DFT results

a C vacancy near the interface of nitrided SiO2 on the polar faces of 4H-SiC, 1.3 Å into the 4H-SiC from interface 1, the Si face, (0001), of 4H-SiC against nitrided SiO2, at a site bonded to 4 Si
functional: HSE06
remark: one site in one model; this method missed its lab check; includes rebonding
vertical transition level for charge -2 to -1 above the VBM of 4H-SiC: 2.26 eV
E(q = -1, geometry of q = -2) − E(q = -1, relaxed geometry): 0.86 eV
configuration-coordinate difference ΔQ between the -1 and -2 charge states: 3.8 amu^½ Å